DFT results

At the a mean-field microkinetic model on r²SCAN+rVV10//rev-vdW-DF2 (worse than guessing on published processes) level, thermal ALD of PtSi on Si-terminated PtSi(011) (axes b < a < c) from Pt(CH3)3Cp, then SiH3Cl (doses: 10 Pa for 2 s then 100 Pa for 10 s, with 5 s purges) (remark: this model missed its lab check; the model has no sink for the precursor's carbon, so any that stays limits growth; saturation is unsure, as dense layers rebuild the surface; no growth of PtSi, with solid SiC favoured; that may be false, as this functional puts deposition too far uphill; not yet steady) shows a net Pt growth per cycle (400 °C) of 0.0052 atoms/nm² and a net Si growth per cycle (400 °C) of 0.0053 atoms/nm².